Computed values

## gamma-brass Fe2Zn11
DFT-r2SCAN results
μ_Fe: 2.21 Bohr magnetons

## monoclinic EuSbO4 [P2_1/c]
DFT-HSE06 results
calculated band-gap energy: 3.54 eV